Q: What does r²SCAN give for an O atom (of a hydroxyl; neighbours Zn at 2.13 Å (which has 5 O), In at 2.17 Å (6 O), In at 2.27 Å (6 O); H at 0.978 Å; 0.98 Å from the defect) at interstitial H (charge +1; as a hydroxyl; nearest metals Zn at 2.4 Å, In at 2.5 Å, Zn at 2.5 Å, In at 2.9 Å and Zn at 3.1 Å) in In-Zn-O in the amorphous phase (In:Zn at. ratio 2:1) (remark: not checked against measurements; a learned potential made the glass; without the cell's charged background, about 0.2 eV higher per unit of positive charge; with the core hole its sign may differ)?
A: The initial-state oxygen 1s core-electron binding energy minus its mean value in the film without defects is 0.56 eV and the initial-state O 1s core-level binding energy shift relative to the same atom in the defect-free structure is 1.38 eV.

Q: What does r²SCAN give for an O atom (bonded to 1 In and 3 Zn; 2.95 Å from the defect) at an O vacancy (charge 0; the missing O was bonded to 1 In and 3 Zn; nearest metals Zn at 1.5 Å, Zn at 1.7 Å, Zn at 1.8 Å, In at 2.8 Å and In at 2.9 Å) in In-Zn-O in the amorphous phase (In:Zn at. ratio 1:2) (remark: not checked against measurements; a learned potential made the glass; with the core hole its sign may differ)?
A: The initial-state oxygen 1s core-electron binding energy minus its mean value in the film without defects is 0.17 eV and the initial-state O 1s core-level binding energy shift relative to the same atom in the defect-free structure is 0.07 eV.